Task: estimate the HSE06 result for orthorhombic BaTiO3 (barium titanium oxide) (space group Amm2) (+1.8% shear strain between [001] and [010]).
Answer: mean electron effective mass 0.79 m_e
Experimentally, unstrained BaTiO3 (phase not stated) has an electron mass of 10 m_e (smallest effective mass, slightly oxygen-deficient).

Q: What does PBEsol give for monoclinic CaGe4O9 (space group C2) (+0.5% biaxial strain in the (010) plane)?
A: The mean electron effective mass is 0.34 m_e.

Task: estimate the PBEsol result for trigonal PbZn7O8 (lead zinc oxide) (space group P3m1).
Answer: mean electron effective mass 0.64 m_e

Task: estimate the vdW-DF2 result for KPH (space group P1) (+1.5% uniaxial strain along [100]).
Answer: mean electron effective mass 0.47 m_e

Q: What does GLLB-SC give for orthorhombic AlGa2N3 (aluminum gallium nitride) (space group Cmc21) (-1.5% uniaxial strain along [001])?
A: The mean electron effective mass is 0.25 m_e.

Q: What does vdW-DF-cx give for orthorhombic BaSrMgS2I2 (space group Cmcm)?
A: The mean electron effective mass is 0.41 m_e.

Q: What does HSE06 give for Sr2ScAuO6 (space group Fm-3m) (at 9 GPa) (remark: doubtful)?
A: The mean electron effective mass is 0.51 m_e.

Q: What does HSE12 give for tetragonal SbOBr (space group P4/nmm) (+4.5% biaxial strain in the (001) plane)?
A: The mean electron effective mass is 0.34 m_e.

Q: What does LDA give for rhombohedral ZnIn4P4Se (space group R3m) (+1.6% biaxial strain in the (0001) plane)?
A: The mean electron effective mass is 0.04 m_e.

Q: What does HSE06+D3(BJ) give for monoclinic C2H2N4O12 (space group P21/c) (+2.4% biaxial strain in the (010) plane) (remark: doubtful)?
A: The mean electron effective mass is 8.02 m_e.

Task: estimate the r²SCAN-L result for tetragonal GeTe2 (space group P41212).
Answer: mean electron effective mass 0.53 m_e

Task: estimate the LDA result for rhombohedral ordered LiLuPdSi0.5Ge0.5 (space group R3m).
Answer: mean electron effective mass 0.36 m_e